Computed values

Within r2SCAN meta-GGA, a Te atom occupying a S lattice site in orthorhombic Pd3S in Cmcm, No. 63 (12.5% Te-doped) is found to have a unit cell dimension a of 7.460 Å, a lattice parameter b of 5.419 Å, a unit cell dimension c of 6.372 Å, an average distance from the impurity site to the 6 nearest atoms of 2.529 Å and a lattice volume change on a per-atom basis of 2.019 %.

An Ag atom occupying an Al lattice site in tetragonal AlPt3 in P4/mbm, No. 127 (1 in every 8 substituted) was studied in r2SCAN meta-GGA, where its unit cell dimension a equals 5.481 Å, its unit cell dimension c equals 7.926 Å, its average distance from the impurity site to the 10 nearest atoms equals 2.764 Å and its lattice volume change on a per-atom basis equals 0.918 %.

rhombohedral WTaTi3C5 in R3m, No. 160 was studied in r2SCAN meta-GGA, where its unit cell dimension a equals 3.082 Å and its unit cell dimension c equals 37.79 Å.

Within r2SCAN meta-GGA, a Ge atom occupying an Al lattice site (4-fold site) in orthorhombic Al3ZnAg4La2 in C222, No. 21 (1 in every 9 substituted) is found to have a unit cell dimension a of 6.351 Å, a lattice parameter b of 6.400 Å, a unit cell dimension c of 10.47 Å, an average distance from the impurity site to the 4 nearest atoms of 2.635 Å and a lattice volume change on a per-atom basis of -0.203 %.

When Ru2EuP2 (I4/mmm) is measured, a = 4.029, c = 10.772 Å (ThCr2Si2 type). tetragonal Ru2EuP2 in I4/mmm, No. 139 was studied in GGA-PBEsol, where its unit cell dimension a equals 4.024 Å and its unit cell dimension c equals 9.899 Å.

Within r2SCAN meta-GGA, a Lu atom occupying a Mg lattice site (2-fold site) in monoclinic MgB7 (magnesium heptaboride) in C2/m, No. 12 (1 in every 8 substituted) is found to have a unit cell dimension a of 10.06 Å, a lattice parameter b of 10.49 Å, a unit cell dimension c of 5.946 Å, an average distance from the impurity site to the 2 nearest atoms of 2.428 Å and a lattice volume change on a per-atom basis of 0.485 %.

Within r2SCAN meta-GGA, orthorhombic In5FeHf in Pmmm, No. 47 is found to have a unit cell dimension a of 4.495 Å, a lattice parameter b of 4.495 Å and a unit cell dimension c of 7.393 Å.

Within r2SCAN meta-GGA, BaMgPdAl in R3m is found to have a unit cell dimension a of 4.514 Å, a unit cell dimension c of 18.59 Å, a density of 4.481 g cm⁻³, an average nearest-neighbor distance of 2.853 Å and a minimum distance between any two atoms of 2.612 Å.

A S atom occupying a Se lattice site in rhombohedral Sb3Se2 in R-3m, No. 166 (1 in every 14 substituted) was studied in r²SCAN+D3(BJ), where its unit cell dimension a equals 4.068 Å, its unit cell dimension c equals 28.85 Å, its average distance from the impurity site to the 3 nearest atoms equals 2.722 Å and its lattice volume change on a per-atom basis equals -0.417 %.

orthorhombic Cu4La2MgSi3 in C222, No. 21 was studied in r2SCAN meta-GGA, where its unit cell dimension a equals 5.898 Å, its lattice parameter b equals 5.907 Å and its unit cell dimension c equals 10.22 Å.

A P atom occupying an O lattice site in infinite-layer CuCaO2 (1 in every 16 substituted) was studied in r2SCAN meta-GGA, where its unit cell dimension a equals 3.888 Å, its unit cell dimension c equals 3.244 Å, its average distance from the impurity site to the 2 nearest atoms equals 2.061 Å and its lattice volume change on a per-atom basis equals 5.441 %.

Within r2SCAN meta-GGA, tetragonal YLuNBi in P4/nmm, No. 129 is found to have a unit cell dimension a of 4.515 Å, a unit cell dimension c of 8.935 Å, a density of 8.878 g cm⁻³, an average nearest-neighbor distance of 2.467 Å, a mean Y NN distance of 2.364 Å and a mean Lu NN distance of 2.155 Å.